DFT results

Zr₉Pt₁₁ (No. 87)
functional: r²SCAN
nearest neighbours (Zr–Pt): 2.74 Å

C₇H₈O₃S (No. 19)
functional: r2SCAN+rVV10
nearest neighbours (H–O): 0.98 Å
nearest neighbours (C–H): 1.08 Å
nearest neighbours (C–O): 1.36 Å
nearest neighbours (C–C): 1.37 Å
nearest neighbours (C–S): 1.71 Å

marcasite-type iron diphosphide (No. 58)
functional: r²SCAN
nearest neighbours (Fe–P): 2.24 Å

UMoO₅ (No. 15)
functional: r2SCAN+U
nearest neighbours (U–O): 1.89 Å
nearest neighbours (Mo–O): 1.93 Å

PdAsSe₃ (No. 11)
functional: r2SCAN+rVV10
nearest neighbours (As–Se): 2.42 Å
nearest neighbours (Pd–Se): 2.53 Å

La₄SnBi₂Te (No. 119)
functional: r2SCAN+rVV10
nearest neighbours (La–Sn): 3.25 Å
nearest neighbours (La–Bi): 3.27 Å
nearest neighbours (La–Te): 3.29 Å

LaPtSi3 (I4mm)
functional: r²SCAN
nearest neighbours (Pt–Si): 2.43 Å
nearest neighbours (La–Si): 3.17 Å

K3MoS3 (C2/m)
functional: r2SCAN+rVV10
nearest neighbours (Mo–Mo): 2.26 Å
nearest neighbours (Mo–S): 2.30 Å
nearest neighbours (K–S): 3.06 Å

zinc arsenate (No. 15)
functional: r²SCAN
nearest neighbours (As–O): 1.67 Å
nearest neighbours (Zn–O): 1.89 Å

HfNi₅Sb (No. 123)
functional: r²SCAN
nearest neighbours (Ni–Sb): 2.55 Å
nearest neighbours (Hf–Ni): 2.61 Å

AgSnIrS₃ (No. 63)
functional: r²SCAN
nearest neighbours (Ir–S): 2.36 Å
nearest neighbours (Ag–S): 2.50 Å
nearest neighbours (Sn–S): 2.58 Å

In(NO3)3 (Cc)
functional: r²SCAN
nearest neighbours (N–O): 1.21 Å
nearest neighbours (In–O): 2.18 Å

SrZn₂Al₄ (No. 65)
functional: r²SCAN
nearest neighbours (Zn–Zn): 2.57 Å
nearest neighbours (Zn–Al): 2.59 Å
nearest neighbours (Sr–Zn): 3.24 Å

TlNpBr₆ (No. 12)
functional: r2SCAN+rVV10
nearest neighbours (Np–Br): 2.67 Å
nearest neighbours (Tl–Br): 3.26 Å

Sc2Fe2Al (Immm)
functional: r²SCAN
nearest neighbours (Fe–Fe): 2.40 Å
nearest neighbours (Fe–Al): 2.50 Å
nearest neighbours (Sc–Fe): 2.76 Å

MnNb₂Se₄ (No. 12)
functional: r²SCAN
nearest neighbours (Nb–Se): 2.57 Å
nearest neighbours (Mn–Se): 2.61 Å

Sc₃Ag₂ (No. 139)
functional: r²SCAN
nearest neighbours (Sc–Ag): 2.94 Å

SrLa₃Cu₂O₈ (No. 38)
functional: r²SCAN
nearest neighbours (Cu–O): 1.88 Å
nearest neighbours (La–O): 2.28 Å
nearest neighbours (Sr–O): 2.53 Å

Ti₅Pd₄P₄ (No. 87)
functional: r²SCAN
nearest neighbours (Pd–P): 2.38 Å
nearest neighbours (Ti–P): 2.48 Å

NaBiO2 (P2/c)
functional: r²SCAN
nearest neighbours (Bi–O): 2.10 Å
nearest neighbours (Na–O): 2.38 Å

Cs2USeBr5 (I4mm)
functional: r2SCAN+U
nearest neighbours (U–Se): 2.55 Å
nearest neighbours (U–Br): 2.76 Å
nearest neighbours (Cs–Br): 3.93 Å

Na₆HgCl₈ (No. 225)
functional: r²SCAN
nearest neighbours (Hg–Cl): 2.70 Å
nearest neighbours (Na–Cl): 2.81 Å

Sr2Pt6Ge3 (P-62m)
functional: r²SCAN
nearest neighbours (Pt–Ge): 2.47 Å
nearest neighbours (Sr–Pt): 3.10 Å

SrAg₄Bi₂ (No. 166)
functional: r²SCAN
nearest neighbours (Ag–Bi): 2.91 Å
nearest neighbours (Sr–Bi): 3.41 Å

ordered Hf₀.₂₅Zr₀.₇₅Fe₂ (No. 160)
functional: r²SCAN
nearest neighbours (Fe–Fe): 2.49 Å
nearest neighbours (Zr–Fe): 2.92 Å
nearest neighbours (Hf–Fe): 2.93 Å

BaTaSbS₆ (No. 149)
functional: r2SCAN+rVV10
nearest neighbours (Ta–S): 2.44 Å
nearest neighbours (Sb–S): 2.51 Å
nearest neighbours (Ba–S): 3.16 Å

Nb₂RhPt₆ (No. 12)
functional: r²SCAN
nearest neighbours (Nb–Pt): 2.67 Å
nearest neighbours (Pt–Pt): 2.67 Å
nearest neighbours (Nb–Rh): 2.73 Å

NaTi2V3O12 (R-3c)
functional: r²SCAN
nearest neighbours (V–O): 1.70 Å
nearest neighbours (Ti–O): 1.93 Å
nearest neighbours (Na–O): 2.45 Å

Bi4(P2Se6)3 (P21/c)
functional: r2SCAN+rVV10
nearest neighbours (P–Se): 2.18 Å
nearest neighbours (Bi–Se): 2.79 Å

RbAuBr4 (P21/c)
functional: r2SCAN+rVV10
nearest neighbours (Au–Br): 2.44 Å
nearest neighbours (Rb–Br): 3.49 Å

Ac2CuO4 (I4/mmm)
functional: r²SCAN
nearest neighbours (Cu–O): 2.04 Å
nearest neighbours (Ac–O): 2.45 Å

Nb₃Mo₃SnSi (No. 146)
functional: r²SCAN
nearest neighbours (Nb–Mo): 2.49 Å
nearest neighbours (Nb–Si): 2.82 Å
nearest neighbours (Mo–Sn): 2.85 Å